[r²SCAN] SrW0.25Cr0.75O4 (space group I41/a), random alloy: volume = 14.1 Å³ per atom
[r²SCAN] orthorhombic ZrRhP (space group Pnma, #62): volume = 15.3 Å³ per atom
[r²SCAN] Mo0.238V0.762Si2 (space group P6222), random alloy: volume = 12.7 Å³ per atom
[r²SCAN] tetragonal CuAl3P2Se2 (space group P-4m2, #115): volume = 21.1 Å³ per atom
[r2SCAN+rVV10] monoclinic MgZnInCl5 (space group C2/c, #15): volume = 25.2 Å³ per atom
[r²SCAN] cubic LaY3O6 (space group Ia-3, #206): volume = 15.8 Å³ per atom
[r²SCAN] Sc2Ge0.2Si1.8O7 (space group C2/m), random alloy: volume = 11.6 Å³ per atom
[r2SCAN+U] LuNixFe1−xO3 (x = 0.25) (space group Pnma, #62), random alloy: volume = 10.8 Å³ per atom
[r²SCAN] Bi2O2Te0.625Se0.375 (space group I4/mmm, #139), random alloy (remark: The cell didn't keep the structure that is given, since the atoms of one kind of site moved 0.09 Å together, so its values are those of a distorted form): volume = 20.0 Å³ per atom
[r²SCAN] CrP4 (space group C2/c): volume = 15.5 Å³ per atom
[r²SCAN] orthorhombic BaNb8O14 (space group Pbam, #55): volume = 12.5 Å³ per atom
[r²SCAN] triclinic Ba6Nb2O11 (space group P1, #1): volume = 17.7 Å³ per atom